DFT results

Crystal, Space group, Method, Lattice constant a [Å], Lattice constant b [Å], Lattice constant c [Å]
PrFe4Si2, Pnma, PBE, 11.96, 4.061, 8.728